Simulation summary

| formula | system | method | remark | result |
|---|---|---|---|---|
| an O vacancy with added S near the interface of amorphous SiO2 on amorphous InGaZnO4 | 0.8 Å into the amorphous InGaZnO4 from interface 1 | HISS | one site in one model; one charge is only metastable; the passivant doesn't stay bonded at the defect; includes a wider rearrangement of the stack; an unsure charge correction; its depth differs with its charge; the same calculation in HSE06 missed its lab check | transition level above valence band of amorphous InGaZnO4 (+6/+5) 5.10 eV |
| N on O's site near the interface of amorphous Al2O3 on amorphous InGaZnO4 | 1.4 Å into the amorphous Al2O3 from interface 2, at a site bonded to 3 Al | DFT-HSE06 | one site in one model; includes a wider rearrangement of the stack; not converged with the cell's size; an unsure charge correction; this method missed its lab check | transition level above valence band of amorphous InGaZnO4 (+5/+4) 1.34 eV; transition level below conduction band of amorphous InGaZnO4 (+5/+4) 1.29 eV; transition level above valence band of amorphous Al2O3 (+5/+4) 1.15 eV; transition level below conduction band of amorphous Al2O3 (+5/+4) 4.28 eV; transition level above valence band of amorphous InGaZnO4 (+4/0) 1.74 eV; transition level below conduction band of amorphous InGaZnO4 (+4/0) 0.89 eV |
| Ga substituting for Hf near the a-HfO₂/a-InGaZnO₄ interface | 2.0 Å into the amorphous HfO2 from interface 2, at a site bonded to 6 O | DFT-HSE06 | one site in one model; a metastable level; involves a charge at which the stack's own anions bond to each other; not converged with the cell's size; this method missed its lab check | transition level above valence band of amorphous InGaZnO4 (+1/0) 2.11 eV; transition level below conduction band of amorphous InGaZnO4 (+1/0) 0.51 eV; transition level above valence band of amorphous HfO2 (+1/0) 1.63 eV; transition level below conduction band of amorphous HfO2 (+1/0) 3.92 eV |